DFT results

L12 NbRu3, Co(Ru), dopant: Co, 16.7% by DFT-r2SCAN => DOS near E_F (about ±0.4 eV) 1.062 states/eV per atom
SrScCuSeTe2 in Cmcm by PET-OMat-S (machine-learned potential) => average volume per atom 26 Å³/atom
Sr4YSe5 in I4/m, Te substituting for Se (next to 4 Sr and 2 Y), 1 in 15 by DFT-r2SCAN => DOS near E_F (about ±0.4 eV) 0.269 states/eV per atom
Pd2AgSn in P4/mmm, neutral He interstitial, 32-atom cell, from the pure elements by DFT-PBEsol => energy of formation 2.9 eV